DFT results

## HfP6Sc3Zr2 (space group #12)
r2SCAN results
avg. distance from Hf to its 6 NNs: 2.629 Å
avg. distance from Zr to its 6 NNs: 2.650 Å

## Hf4SSe5Te2 (space group #6)
r2SCAN+rVV10 results
avg. distance from Hf to its 6 NNs: 2.725 Å

## HfNb2Se8Ti (space group #12)
r2SCAN+D3(BJ) results
avg. distance from Hf to its 6 NNs: 2.636 Å
avg. distance from Ti to its 6 NNs: 2.571 Å

## HfPtSSe3Te2Zr (space group #8)
r2SCAN+D3(BJ) results
avg. distance from Hf to its 6 NNs: 2.759 Å
avg. distance from Zr to its 6 NNs: 2.748 Å